DFT results

Crystal & Space group & Case & Theory & Remark & Result \\
\hline
AlCo2Ge & Fm-3m & Ga(Al) defect, substitution level 1/8 & BLYP & - & electronic density of states near the Fermi level (within about 0.4 eV) 0.498 states/eV per atom; spin polarization P close to the Fermi level 14.55 %; total spin magnetic moment of the cell 9.457 μB; largest on-site spin moment 0.619 μB \\
GaLa2N3 & C2/c & Zn(Ga) defect, substitution level 1/4 & PBEsol & doubtful & total spin magnetic moment of the cell 0.421 μB; largest on-site spin moment 0.054 μB \\